Computed values

We ran r²SCAN+rVV10 on a C atom (in C2H6InO; bonded to 2 H, C and In) of the adsorbed product of the step O-InEt2* + H2O → O-InEt(OH)* + C2H6 (earlier: InEt3 binds at O-H and loses Et as C2H6) on hydroxylated wurtzite ZnO(0001), with 5.6 bridging OH per nm² (coverage 0.92 per nm²) (remark: the slab has an unscreened polarization field; the product may have lower forms) and found that its d(C–H) is 1.09 Å, its C-C bond distance is 1.53 Å, its d(C–In) is 2.16 Å and its height along the surface normal, measured from the adsorbate-free slab's topmost heavy atom is 3.6 Å. When a C atom (in C5H5Mg; bonded to H, 2 C and Mg; one of 5 alike) of reacted MgCp2 (turned into C10H10ClMg (with Cl from the slab, on Cl and Si)) on (2×1)-reconstructed Si0.5Ge0.5(100) with each dimer atom capped by a single Cl (coverage 0.82 per nm²) is calculated with r²SCAN+rVV10 (remark: one random arrangement of the alloy; other products may be lower), the d(C–H) is 1.08 Å, the C-C bond distance is 1.42 Å, the d(C–Mg) is 2.34 Å and the height along the surface normal, measured from the adsorbate-free slab's topmost heavy atom is 4.1 Å. When a C atom (in C7H14HfN3; bonded to H, 2 C and Hf; one of 5 alike) of the adsorbed product of the step O-Hf(C5H5)(NMe2)2* + N2H4 → O-Hf(C5H5)(NMe2)(NHNH2)* + HNMe2 (earlier: HfCp(NMe2)3 binds at O-H and loses NMe2 as HNMe2) on α-cristobalite SiO2(101) with 4.9 single silanols per nm² (coverage 0.61 per nm²) is calculated with r²SCAN+rVV10 (remark: the product may have lower forms), the d(C–H) is 1.08 Å, the shortest C–C bond is 1.41 Å, the longest C-C bond distance is 1.42 Å, the d(C–Hf) is 2.53 Å and the height along the surface normal, measured from the adsorbate-free slab's topmost heavy atom is 2.1 Å. We ran r²SCAN+rVV10 on a C atom (bonded to 3 H and C; one of 2 alike) of intact adsorbed AlMe2(OiPr) on clean anatase TiO2(101) surface (coverage 0.86 per nm²) and found that its d(C–H) is 1.09 Å, its C-C bond distance is 1.51 Å and its height along the surface normal, measured from the adsorbate-free slab's topmost heavy atom is 2.7 Å. When a C atom (in a molecule with no bond to the surface; bonded to 2 H and 2 C) of intact adsorbed (3-aminopropyl)triethoxysilane on Si3N4(0001) (β phase, NH2: 6.0 nm⁻², NH: 6.0 nm⁻²) (coverage 0.67 per nm²) is calculated with r²SCAN+rVV10, the d(C–H) is 1.10 Å, the C-C bond distance is 1.53 Å and the height along the surface normal, measured from the adsorbate-free slab's topmost heavy atom is 3.4 Å. We ran r²SCAN+rVV10 on a C atom (bonded to 3 H and C) of intact adsorbed MeCHO on surface-hydroxylated m-ZrO2(-111) (4.5 OH_br/nm²) (coverage 0.75 per nm²) (remark: a bond of the surface opens) and found that its d(C–H) is 1.09 Å, its C-C bond distance is 1.51 Å and its height along the surface normal, measured from the adsorbate-free slab's topmost heavy atom is 2.7 Å. We ran r²SCAN+rVV10 on a C atom (in C11H25HfN3; bonded to 3 H and N; C-N 1.47 Å) of reacted HfCp(NMe2)3 (turned into C11H25HfN3 (with H2 from the slab, on O)) on hydroxyl-terminated beta-Ga2O3 (010) surface carrying 5.8 OH/nm² at terminal sites and 5.8 OH/nm² at bridging sites (coverage 0.73 per nm²) (remark: other products may be lower) and found that its d(C–H) is 1.09 Å and its height along the surface normal, measured from the adsorbate-free slab's topmost heavy atom is 3.5 Å.